silicon (100) surface (2×1) whose dimers each carry one hydrogen atom and one OH group, with all the groups on the same side of the row, B atom (in BCl2; bonded to 2 Cl, and to O of the surface) of reacted BCl3 (split into BCl2HO (with OH from the slab, with no bond to the surface) and Cl (on Si)), adsorbed at an areal density of 0.85/nm² / HSE06 ΔSCF on r²SCAN+rVV10 geometries (remark: its lab check passed, but had no case like this; other products may be lower) / E_B(B 1s) (adsorbate-free surface E_vac = 0, calibrated to one experimental line) 197.47 eV
amorphous Al2O3 with 7.2 F per nm², B atom (in BCl2; bonded to 2 Cl, and to O of the surface) of reacted BCl3 (split into BCl2 (on O) and Cl (on Al)), coverage 0.90 per nm² / HSE06 ΔSCF on r²SCAN+rVV10 geometries (remark: its lab check passed, but had no case like this; one small patch, and a learned potential made the glass; the surface is metastable, as it has a lower form; other products may be lower) / E_B(B 1s) (adsorbate-free surface E_vac = 0, calibrated to one experimental line) 199.25 eV
bare TiN(100), B atom (bonded to 3 F, and to N of the surface) of intact adsorbed BF3, coverage 0.86 per nm² / PBEsol ΔSCF on r²SCAN+rVV10 geometries (remark: its lab check passed, but had no case like this) / B 1s binding energy (referenced to the Fermi level, calibrated to one measured line) 194.19 eV
bare Ru(0001) surface, B atom (in BCl2; bonded to 2 Cl, and to 3 Ru of the surface) of the adsorbed product of the step BCl3 → BCl2* + Cl*, adsorbed at an areal density of 0.99/nm² / PBEsol ΔSCF on r²SCAN+rVV10 geometries (remark: its lab check passed, but had no case like this; the product may have lower forms) / B 1s binding energy (referenced to the Fermi level, calibrated to one measured line) 190.39 eV
clean NiSi(010) surface (indexed in Pnma with b as the shortest axis), B atom (bonded to 4 H and B) of intact adsorbed B2H6, adsorbed at an areal density of 0.89/nm² / RPBE ΔSCF on r²SCAN+rVV10 geometries (remark: its lab check passed, but had no case like this; the thin slab distorts; the surface is metastable, as it has a lower form; at best metastable, as a reacted form is lower; a bond of the surface opens) / B 1s binding energy (referenced to the Fermi level, calibrated to one measured line) 189.39 eV
Ir(111)-(2×2) with 0.25 ML of O in fcc sites, B atom (bonded to O and 3 Ir of the surface) of reacted BH3 (split into B (on Ir and O), 2 × H (on Ir) and OH (with O from the slab, with no bond to the surface)), adsorbed at an areal density of 0.98/nm² / PBEsol ΔSCF on r²SCAN+rVV10 geometries (remark: its lab check passed, but had no case like this; other products may be lower) / B 1s binding energy (referenced to the Fermi level, calibrated to one measured line) 190.03 eV
a-SiO2 functionalized with OH at 4.1 groups/nm², B atom (bonded to 3 O of the surface) of the adsorbed product of the step O-H* + (O)2BCl* → (O)3B* + HCl (earlier: BCl3 binds at O-H and loses Cl as HCl, then the grafted group loses Cl as HCl to another O-H), adsorbed at an areal density of 0.69/nm² / HSE06 ΔSCF on r²SCAN+rVV10 geometries (remark: its lab check passed, but had no case like this; one small patch, and a learned potential made the glass; the surface is metastable, as it has a lower form; the product may have lower forms) / E_B(B 1s) (adsorbate-free surface E_vac = 0, calibrated to one experimental line) 198.99 eV
(111)-oriented CoSi2 with a bare surface ending in the atomic planes Si, Co, Si, B atom (in BF2; bonded to 2 F, and to Co of the surface) of reacted BF3 (split into BF2 (on Co) and F (on Si)), adsorbed at an areal density of 0.91/nm² / PBEsol ΔSCF on r²SCAN+rVV10 geometries (remark: its lab check passed, but had no case like this; other products may be lower) / B 1s binding energy (referenced to the Fermi level, calibrated to one measured line) 191.56 eV
hydroxylated wurtzite ZnO(0001), with 5.6 bridging OH per nm², B atom (in BCl; bonded to Cl, and to 2 O of the surface) of reacted BCl3 (split into BCl (on O) and 2 × Cl (on Zn)), coverage 0.92 per nm² / PBEsol ΔSCF on r²SCAN+rVV10 geometries (remark: its lab check passed, but had no case like this; the slab has an unscreened polarization field; the slab's own field lowers the top's lines by roughly 0.2 eV against the substrate's; other products may be lower) / E_B(B 1s) (adsorbate-free surface E_vac = 0, calibrated to one experimental line) 195.81 eV
bare amorphous InGaZnO4, B atom (in BCl2; bonded to 2 Cl, and to O of the surface) of reacted BCl3 (split into BCl2 (on O and Zn) and Cl (on Ga)), coverage 0.86 per nm² / r²SCAN ΔSCF on r²SCAN+rVV10 geometries (remark: its lab check passed, but had no case like this; one small patch, and a learned potential made the glass; other products may be lower) / E_B(B 1s) (adsorbate-free surface E_vac = 0, calibrated to one experimental line) 198.93 eV
bare, unpassivated (110) RuAl, B atom (in B2H4; bonded to 3 H and B, and to Ru of the surface) of reacted B2H6 (split into B2H4 (on Ru) and 2 × H (on Ru)), adsorbed at an areal density of 1.00/nm² / RPBE ΔSCF on r²SCAN+rVV10 geometries (remark: its lab check passed, but had no case like this; other products may be lower) / B 1s binding energy (referenced to the Fermi level, calibrated to one measured line) 188.56 eV
bare W(110) surface, B atom (in BH2; bonded to 2 H, and to 4 W of the surface) of reacted B2H6 (split into BH3 (on W), BH2 (on W) and H (on W)), adsorbed at an areal density of 0.88/nm² / RPBE ΔSCF on r²SCAN+rVV10 geometries (remark: its lab check passed, but had no case like this; other products may be lower) / B 1s binding energy (referenced to the Fermi level, calibrated to one measured line) 188.62 eV
AlN(0001), with NH2 on three in four of the top Al atoms and NH3 on the rest, B atom (bonded to 3 F, and to N of the surface) of intact adsorbed BF3, coverage 1.00 per nm² / PBEsol ΔSCF on r²SCAN+rVV10 geometries (remark: its lab check passed, but had no case like this; the slab has an unscreened polarization field; the slab's own field lowers the top's lines by roughly 0.55 eV against the substrate's) / E_B(B 1s) (adsorbate-free surface E_vac = 0, calibrated to one experimental line) 197.56 eV
h-BN on monolayer MoS2, mean line of the regular B atoms inside the h-BN in a stack / HSE06 ΔSCF on HSE06+D3(BJ) geometries (remark: one small model of the interface) / core-level B 1s binding energy (from the valence band maximum of monolayer MoS2, calibrated to one measured line) 188.67 eV
hydroxylated monoclinic HfO2(-111) surface (2.3 terminal OH/nm², 2.3 bridging OH/nm²), B atom (bonded to 3 Cl, and to O of the surface) of intact adsorbed BCl3, adsorbed at an areal density of 0.76/nm² / HSE06 ΔSCF on r²SCAN+rVV10 geometries (remark: its lab check passed, but had no case like this; a bond of the surface opens) / E_B(B 1s) (adsorbate-free surface E_vac = 0, calibrated to one experimental line) 197.84 eV
bare Mo(110), B atom (in BH2; bonded to 2 H, and to 4 Mo of the surface) of the adsorbed product of the step BH3 → BH2* + H*, coverage 0.89 per nm² / PBEsol ΔSCF on r²SCAN+rVV10 geometries (remark: its lab check passed, but had no case like this; the product may have lower forms) / B 1s binding energy (referenced to the Fermi level, calibrated to one measured line) 188.49 eV